Simulation summary

According to r2SCAN+rVV10 on rescaled r2SCAN geometries, diffusion of interstitial B in dititanium nitride (Ti2N) (#136) (remark: not checked against measurements) has a diffusion barrier along [001] without ZPE correction of 0.53 eV and a diffusion barrier along [001] with r2SCAN zero-point correction of 0.50 eV.